## CrLi4O4 (space group Cmcm)
r²SCAN+U results
remark: the magnetic order is undecided
magnetic moment: 0.22 Bohr magnetons per atom

## Al2GaP3 (space group Cc)
r²SCAN+rVV10 results
magnetic moment: 0.00 Bohr magnetons per atom

## LTT CoLa2O4
DFT (r2SCAN) results
magnetic moment: 0.00 Bohr magnetons per atom

## Ta3Al5La2Sr6O24 (space group R-3m)
DFT (r2SCAN) results
magnetic moment: 0.00 Bohr magnetons per atom

## SrCaMgWO6 (space group Pc)
DFT (r2SCAN) results
magnetic moment: 0.00 Bohr magnetons per atom

## MgNi4O9 (space group P2/c)
DFT (r2SCAN) results
magnetic moment: 0.00 Bohr magnetons per atom

## Sc5SbTe5 (space group C2/m)
r²SCAN+rVV10 results
magnetic moment: 0.00 Bohr magnetons per atom

## Zr3HfO8 (space group P-1)
DFT (r2SCAN) results
magnetic moment: 0.00 Bohr magnetons per atom

## Nd7Se8 (space group Fm-3m)
r²SCAN+rVV10 results
remark: 4f moments left out
magnetic moment: 0.00 Bohr magnetons per atom

## MgSnF6 (space group R-3)
DFT (r2SCAN) results
magnetic moment: 0.00 Bohr magnetons per atom

## AlSbO4 (aluminium antimonate) (space group Cmmm)
DFT (r2SCAN) results
magnetic moment: 0.00 Bohr magnetons per atom

## Hf2Te (space group P63/mmc)
DFT (r2SCAN) results
magnetic moment: 0.00 Bohr magnetons per atom

## Ni8Fe3 (space group Cmmm)
DFT (r2SCAN) results
magnetic moment: 1.37 Bohr magnetons per atom

## PbSr3I8 (space group P-1)
DFT (r2SCAN) results
magnetic moment: 0.00 Bohr magnetons per atom

## Cu3Er3Sb4 (space group I-43d)
r²SCANh results
remark: 4f moments left out
magnetic moment: 0.00 Bohr magnetons per atom

## Zn2MgSe2S (space group Cmc21)
r²SCAN+rVV10 results
magnetic moment: 0.00 Bohr magnetons per atom

## Al2Te2Se (space group Imm2)
DFT (r2SCAN) results
magnetic moment: 0.00 Bohr magnetons per atom

## PdBe7Cd24Se32 (space group P-43m)
r²SCAN+rVV10 results
remark: the magnetic order is undecided
magnetic moment: 0.03 Bohr magnetons per atom

## ScY3O6 (space group R-3)
r²SCAN+rVV10 results
magnetic moment: 0.00 Bohr magnetons per atom

## CuGa5S8 (space group F-43m)
DFT (r2SCAN) results
magnetic moment: 0.00 Bohr magnetons per atom

## Y4CuTe3 (space group Cmmm)
DFT (r2SCAN) results
magnetic moment: 0.00 Bohr magnetons per atom

## InTiHfC (space group P-3m1)
DFT (r2SCAN) results
magnetic moment: 0.00 Bohr magnetons per atom

## Ta2Zr4C5 (space group P-3m1)
DFT (r2SCAN) results
magnetic moment: 0.00 Bohr magnetons per atom

## GaKTe2 (space group I-42d)
r²SCAN+rVV10 results
magnetic moment: 0.00 Bohr magnetons per atom